{"formula": "rhombohedral Mg₂Li₂CO", "sg": "R3m", "case": "at 1.5 GPa", "xc": "PBEsol", "relative volume change [%]": -1.855}
{"formula": "tetragonal NbBiBa₂O₆", "sg": "P4/mmm", "case": "at 4.5 GPa", "xc": "PBE", "relative volume change [%]": -3.484}
{"formula": "trigonal Zr₂HfO₆", "sg": "P3̄m1", "case": "at 4 GPa", "xc": "PBE", "relative volume change [%]": -1.604}
{"formula": "rhombohedral PdCoRu₂Si₈", "sg": "R3m", "case": "at 3 GPa", "xc": "PBEsol", "relative volume change [%]": -1.672}
{"formula": "hexagonal barium zirconium selenide", "case": "at 1 GPa", "xc": "PBE", "relative volume change [%]": -2.773}
{"formula": "trigonal W₄S₃Se₄Te", "sg": "P3m1", "case": "at 2 GPa", "xc": "r2SCAN+D3(BJ)", "relative volume change [%]": -3.708}
{"formula": "rhombohedral Ru₂BiAsO₆", "sg": "R3", "case": "at 12 GPa", "xc": "PBEsol", "relative volume change [%]": -7.572}
{"formula": "ScGa3N4", "sg": "P-6m2", "case": "at 3 GPa", "xc": "PBE", "relative volume change [%]": -1.891}
{"formula": "tetragonal Ru₉MoNb₂", "sg": "P4/mmm", "case": "at 6 GPa", "xc": "r²SCAN", "relative volume change [%]": -1.914}
{"formula": "D022 Ni₃V", "case": "at 16 GPa", "xc": "PBE", "relative volume change [%]": -6.258}
{"formula": "rhombohedral Ti₆ZrN₇", "sg": "R3̄m", "case": "at 20 GPa", "xc": "PBE", "relative volume change [%]": -6.282}
{"formula": "BiSbO4", "sg": "P-4m2", "case": "at 5 GPa", "xc": "PBEsol", "relative volume change [%]": -3.338}